Computed values

crystal	symmetry	experiment	theory	result
YNiGe$_2$	No. 63	-	r2SCAN+rVV10	crystal density 6.99 g/cm^3; E$_{compound}$ − E$_{competing}$ phases -17 meV atom⁻¹; cohesive energy of the solid 5.11 eV atom⁻¹; DOS(E$_F$) 0.39 per eV per atom
double perovskite Cs$_2$NaScF$_6$	-	-	r2SCAN meta-GGA	crystal density 4.34 g/cm^3; E$_{compound}$ − E$_{competing}$ phases -33 meV atom⁻¹; cohesive energy of the solid 4.75 eV atom⁻¹
Zn$_3$Mn$_3$(AsO$_4$)$_4$	No. 14	-	r2SCAN+U	crystal density 4.56 g/cm^3; E$_{compound}$ − E$_{competing}$ phases 37 meV atom⁻¹
Ba$_5$Bi$_2$O$_2$	No. 123	-	r2SCAN+rVV10	crystal density 6.19 g/cm^3; E$_{compound}$ − E$_{competing}$ phases 42 meV atom⁻¹; cohesive energy of the solid 4.37 eV atom⁻¹
tetragonal tungsten monoboride	-	density = 15.2 g/cm³ (298 K), cohesive energy = 7.73 eV per atom (tetragonal, atomization energy from thermochemical data at 298 K)	r2SCAN meta-GGA	crystal density 15.64 g/cm^3; E$_{compound}$ − E$_{competing}$ phases -59 meV atom⁻¹; cohesive energy of the solid 7.45 eV atom⁻¹; DOS(E$_F$) 0.28 per eV per atom
sodium monophosphide	No. 19	-	r2SCAN meta-GGA	crystal density 2.11 g/cm^3; E$_{compound}$ − E$_{competing}$ phases -21 meV atom⁻¹; cohesive energy of the solid 2.74 eV atom⁻¹
HfTi$_2$P	No. 63	-	r2SCAN meta-GGA	crystal density 7.66 g/cm^3; E$_{compound}$ − E$_{competing}$ phases -23 meV atom⁻¹; cohesive energy of the solid 5.72 eV atom⁻¹; DOS(E$_F$) 0.71 per eV per atom
Cd2AuGaSe4	Cm	-	r2SCAN+rVV10	crystal density 6.59 g/cm^3; E$_{compound}$ − E$_{competing}$ phases 109 meV atom⁻¹; cohesive energy of the solid 3.03 eV atom⁻¹